Q: What does r2SCAN meta-GGA give for Zr6NS (space group R32)?
A: The ε1 at 633 nm is 2.2 and the ε″(633 nm) is 20.

Q: What does r2SCAN+rVV10 give for monoclinic GaSr₂GeAs (space group P2₁/m, No. 11)?
A: The ε1 at 633 nm is 7.9 and the ε″(633 nm) is 9.7.

Q: What does r2SCAN meta-GGA give for orthorhombic Ga₂RhLaSi (space group Imm2, No. 44)?
A: The ε1 at 633 nm is 5.6 and the ε″(633 nm) is 21.

Task: estimate the r2SCAN meta-GGA result for rhombohedral Pd₂ScLa (space group R-3m, No. 166).
Answer: ε1 at 633 nm -6.0 and ε″(633 nm) 16